First-principles data

[r2SCAN meta-GGA] Na3Ga(HPO4)(PO4)(OH) [C2/m]: occupation n_3p per P atom = 1.1, centroid of the occupied P 3p PDOS (E_VBM = 0) = -4.99 eV, occupation n_2p per O atom = 5.1, centroid of the occupied O 2p PDOS (E_VBM = 0) = -2.90 eV
[r2SCAN meta-GGA] LaK2RbF6 [R3]: valence-band separation Ev1 − Ev2 = 0.00 eV
[r²SCAN+rVV10 shifted to the HSE06 gap] AgCm2Cl8 [C2/m]: computed absorption onset relative to the band gap = 0.40 eV, E_onset (direct absorption, α = 10/μm) = 1.78 eV, direct-transition absorption coefficient α(589 nm) = 18 per μm, ideal solar cell efficiency for a 0.5 μm thick absorber with direct absorption only = 20.8 %
[r²SCAN+rVV10 shifted to the HSE06 gap] C7H15F6N2O2P [P21]: n∞ = 1.53, ε∞ = 2.35, index of refraction at 589 nm = 1.54, Δn(λ → ∞) = 0.071, birefringence at a wavelength of 589 nm = 0.076, V-number = 72
[r²SCAN+rVV10] SrSc2Se4 [P2/m]: Vzz(Sr) = -3.45 ×10²¹ V/m², Sr-site field-gradient asymmetry parameter = 0.60, magnitude of the Sr quadrupole coupling constant = 25.4 MHz, frequency of the uppermost Sr NQR line = 4.11 MHz
[r²SCAN+rVV10 shifted to the HSE06 gap] KNpH2Cl8 [P-1]: n∞ = 1.78, ε∞ = 3.17, index of refraction at 589 nm = 1.84, Δn(λ → ∞) = 0.088, birefringence at a wavelength of 589 nm = 0.102, E_onset (direct absorption, α = 1/μm) = 3.50 eV
[r2SCAN meta-GGA] ZnAu2Ca8 [Cm]: Vzz(Zn) = -1.29 ×10²¹ V/m², Zn-site field-gradient asymmetry parameter = 0.62, magnitude of the Zn quadrupole coupling constant = 3.80 MHz, frequency of the uppermost Zn NQR line = 1.07 MHz
[r2SCAN meta-GGA] ScMgAu [Pnma]: occupation n_3d per Sc atom = 2.1, mean energy of the filled scandium 3d states measured from the Fermi level = -1.89 eV, occupation n_5d per Au atom = 9.6, mean energy of the filled gold 5d states measured from the Fermi level = -5.17 eV
[r2SCAN meta-GGA] VS [P63/mmc] (remark: With all its spins parallel, the crystal lies 622 meV per spin above this order in r2SCAN, which is far more than in the model. So its spins don't follow the model, and none of these values can be relied on): paramagnetic Curie temperature θp = -851 K
[r²SCAN+rVV10] TeAt2 [P1]: enthalpy of formation = 0.0 eV atom⁻¹
[HSE06 hybrid DFT] Cs2MgMnBr6 [R-3m]: largest sphere-integrated Mn moment magnitude = 4.56 μ_B
[r²SCAN+rVV10] HgBa6Te3I2 [C2/m]: magnetic moment per atom = 0.0 μ_B/atom
[r2SCAN meta-GGA] Pt2PdCoLa6 [R3]: enthalpy of formation = -0.6 eV atom⁻¹
[r2SCAN meta-GGA] Rh3DyB2 [P6/mmm]: occupation n_5d per Dy atom = 2.0, mean energy of the filled dysprosium 5d states measured from the Fermi level = -2.99 eV, occupation n_4d per Rh atom = 8.2, mean energy of the filled rhodium 4d states measured from the Fermi level = -3.33 eV, occupation n_2p per B atom = 2.4, mean energy of the filled boron 2p states measured from the Fermi level = -4.35 eV
[r²SCAN+rVV10] SnInSb [P63mc]: elastic stiffness constant C11 = 63.7 GPa, elastic stiffness constant C12 = 27.3 GPa, elastic stiffness constant C13 = 28.2 GPa, elastic stiffness constant C33 = 63.8 GPa, elastic stiffness constant C44 = 32.3 GPa
[r2SCAN meta-GGA] La2Ni2GeSi [P4mm]: small-sphere absorption in water over the 400–700 nm range = 16 μm²/μm³, small-sphere absorption in water over the 700–1350 nm range = 5.6 μm²/μm³
[r2SCAN meta-GGA] Al2CuPt2CoTi2 [P-4m2]: computed band gap with SOC = 0.00 eV
[r²SCAN+rVV10] C2H8CaN8O6 [C2/c]: occupation n_1s per H atom = 0.4, centroid of the occupied H 1s PDOS (E_VBM = 0) = -7.06 eV
[r²SCAN+U+rVV10] MoTlCl5 [P-1]: hole effective mass at 2° from the b axis = 0.77 m0, hole mass 26° off the a-axis = 4.1 m0, hole effective mass along a direction 4° from [10−1] = 9.1 m0
[r²SCAN+U+rVV10] CuCdCl4·4H2O [P-1]: Vzz(Cu) = -15.0 ×10²¹ V/m², Cu-site field-gradient asymmetry parameter = 0.50, magnitude of the Cu quadrupole coupling constant = 79.9 MHz, frequency of the uppermost Cu NQR line = 41.5 MHz, Vzz(Cd) = -3.14 ×10²¹ V/m², Cd-site field-gradient asymmetry parameter = 0.39
[r2SCAN meta-GGA] Ni2FeCr [P4/mmm]: Vzz(Ni) = 2.10 ×10²¹ V/m², Ni-site field-gradient asymmetry parameter = 0.75, magnitude of the Ni quadrupole coupling constant = 8.23 MHz, frequency of the uppermost Ni NQR line = 4.49 MHz
[r²SCAN+rVV10 shifted to the HSE06 gap] C13H10N2O6 [P-1]: refractive index at 589 nm in a direction 45° from the b axis = 1.50, refractive index at 589 nm in a direction 41° from the a axis = 2.00, n(589 nm) at 35° from c = 2.18
[r²SCAN+rVV10] RuMgRbCl6 [P312]: in-plane (ab) electron effective mass = 22 m0
[r2SCAN meta-GGA] LuCo2Ge2 [I4/mmm]: CIE 1976 lightness = 71, a* coordinate in CIELAB color space = 4, CIELAB b* = -2, C*ab = 4
[r2SCAN meta-GGA] PrNi3In6 [Pmmn]: Drude plasma energy ħΩ_p = 3.73 eV, Fermi velocity vF (rms) = 5.02 ×10⁵ m/s, ρλ = 18.4 ×10⁻¹⁶ Ω m², ωp,min = 2.65 eV, maximum plasma frequency = 4.65 eV, ρλ along the most favorable axis = 11.9 ×10⁻¹⁶ Ω m²
[r2SCAN meta-GGA] InAcLi2S4 [I-42m]: average electron effective mass = 0.60 m0
[r2SCAN meta-GGA] PdAgAu2 [P4/mmm]: small-sphere absorption in water over the 400–700 nm range = 21 μm²/μm³, small-sphere absorption in water over the 700–1350 nm range = 5.6 μm²/μm³
[r²SCAN+rVV10] Bi2InCa [P4/mmm]: occupation n_5s per In atom = 1.6, mean energy of the filled indium 5s states measured from the Fermi level = -4.79 eV, occupation n_5p per In atom = 1.9, occupation n_6s per Bi atom = 1.8, mean energy of the filled bismuth 6s states measured from the Fermi level = -10.92 eV, occupation n_6p per Bi atom = 3.5
[r2SCAN meta-GGA] AlAg2Li [Fm-3m]: ε″ (interband, 0.5 eV) = 48, ε″ (interband, 0.75 eV) = 18, ε″ (interband, 1 eV) = 6.0, ε″ (interband, 1.25 eV) = 2.9, ε″ (interband, 1.5 eV) = 1.6, ε″ (interband, 2 eV) = 1.3
[r2SCAN meta-GGA] In2Au15Sr2 [R-3m]: magnitude of the In quadrupole coupling constant = 185 MHz, frequency of the uppermost In NQR line = 30.9 MHz
[r²SCAN+rVV10] V2Ba3Se8 [R-3m]: K/G = 2.57, P-wave velocity VP = 3.44 km/s, transverse elastic wave velocity vt = 1.74 km/s, vm = 1.95 km/s, Debye temperature θD = 189 K, minimum lattice thermal conductivity κ_min = 0.41 W m-1 K-1
[r²SCAN shifted to the HSE06 gap] NaClF2 [R-3m]: refractive index perpendicular to the c axis at 589 nm = 1.38, refractive index at 589 nm for light polarized along c = 1.91